At the LDA level, NbZrO4 [P-4m2] (remark: doubtful: it includes the strain energy of another functional's geometry) shows a formation enthalpy of -3.3 eV atom⁻¹.

According to r2SCAN, a two-dimensional structure of Mo2S5Se3W2 (+3.6% in-plane uniaxial strain perpendicular to the shortest lattice vector, other dimensions fixed) (remark: doubtful) has an electron affinity of 4.1 eV.